First-principles data

- AlCu in R-3m, #166: r2SCAN (remark: doubtful) mean Fermi velocity 8.023 10⁵ m/s
- L21 Co2FeSi: PBE mean Fermi velocity 3.013 10⁵ m/s, shear modulus (Hill average) 88.34 GPa, Young's modulus (Hill average) 231.6 GPa, elastic constant C11 268.3 GPa, elastic constant C12 172.3 GPa, elastic constant C44 132.8 GPa